{"formula": "splitting of Co(CH₂CHCH₂)(CO)₃* into Co(CH₂CHCH₂)(CO)₂* and CO* on the silicon-terminated (111) face of CoSi₂ already carrying 8.1 adsorbed hydrogen atoms per square nanometer", "case": "1.49 nm² cell", "xc": "r²SCAN+rVV10//rev-vdW-DF2", "remark": "the same calculation in rev-vdW-DF2 missed its lab check on clean surfaces' barriers; the layer has a lower arrangement that the search missed; it binds differently on the clean surface", "energy of the transition state less that on the clean surface, both relative to the gas [eV]": -0.42}
{"formula": "rutile tin(IV) oxide", "case": "Co in an interstitial position, in the lowest form on its migration path", "xc": "HSE06 hybrid DFT", "remark": "not checked against measurements", "relaxation volume (charge +3, Fermi level at the valence band top) [Å³]": 6.6, "relaxation volume (charge +3, Fermi level at the conduction band bottom) [Å³]": 33.1}
{"formula": "gas-phase protolysis Rh(EtCp)(cod) + HI → Rh(cod)I + EtCpH", "case": "EtCpH: 1-ethylcyclopentadiene, cod: 1,5-cyclooctadiene", "xc": "ωB97M-V//ωB97X-D3(BJ)", "remark": "this method missed its lab check on activation energies; the saddle lies below the separated products", "activation enthalpy at 298 K (from separated reactants, singlet path) [kJ/mol]": 44.1}
{"formula": "Ge–O bond cleavage in Ge(OH)₃-OGe(OH)₃ (a cluster model of GeO₂) by HF in aqueous solution", "case": "no further explicit waters, etchant at 1 mol/L, an alternative to the lowest path found, associative path", "xc": "ωB97M-V/SMD//B3LYP-D4", "remark": "this method missed its lab check", "Gibbs energy barrier at 25 °C (largest rise from the reactants or any minimum reached first) [kJ/mol]": 82.1}
{"formula": "clean Si(100)-p(2×2) with buckled dimers", "case": "band of the antisymmetric N-C stretch of CH3 bonded to N (mixed with the bend of CH bonded to two C and Hf; rock of CH3 bonded to N; the 3rd highest in wavenumber of 3 such; one mode per cell) at the reacting site after the step HfCp(NMe2)3 → Hf(C5H5)(NMe2)2* + NMe2*, 1.2 nm² cell", "xc": "r²SCAN+rVV10", "remark": "the product may have lower forms", "harmonic wavenumber [cm-1]": 1031}
{"formula": "H/Mo(110) at a coverage of 14.3 atoms/nm²", "case": "recoil ejection of MoH from the surface, kick along the outward normal to the group MoH as a whole with ligands that it shared with its neighbours, which has 10 Mo-Mo, 2 Mo-H and 2 H-Mo bonds to the surface and whose Mo lies 1.08 Å below the highest atom, 0.84 nm² cell at 0 K", "xc": "PBEsol on r²SCAN geometries", "remark": "the same calculation in r2SCAN missed its lab check on differences between elements' cohesive energies", "frozen-atom removal energy (to take neutral MoH far away with every atom frozen) [eV]": 10.07}
{"formula": "amorphous ZrO₂ on an amorphous Al₂O₃ substrate", "case": "Zr atom (bonded to 6 O at 2.04 to 2.31 Å; 3.6 Å from the defect's centre; 3.6 Å into the amorphous ZrO2 from the interface) at an O vacancy (charge +2; 4.2 Å into the amorphous ZrO2 from the interface) in a stack", "xc": "PBEsol ΔSCF on HSE06 geometries", "remark": "atoms' shifts narrowly missed their lab check; one small model of the interface; includes a wider rearrangement of the stack; atoms move off their sites", "core-level Zr 3d binding-energy shift (relative to the same atom without the defect) [eV]": 0.32, "initial-state part of the Zr 3d shift (relative to the same atom without the defect) [eV]": 0.34, "final-state (screening) part of the Zr 3d shift (relative to the same atom without the defect) [eV]": -0.02}
{"formula": "hydrogenated a-C containing 36 atom % H (C₉₆H₅₄ supercell)", "case": "reaction C=C + NH3 → C(NH2)-CH of one molecule with one C=C bond, at one 1.32 Å bond picked as typical, with the attacked C bonded to 3 C, and the double bond's other C to 3 C at angles of 116° and 126° to the bond", "xc": "r²SCAN+rVV10", "remark": "this method missed its lab check on reaction energies; the glass is a bond-switching model", "free energy of reaction (each gas at 1 bar, 25 °C) [eV]": 1.96, "free energy of reaction (each gas at 1 bar, 400 °C) [eV]": 2.66, "free energy of reaction (each gas at 1 bar, 900 °C) [eV]": 3.56}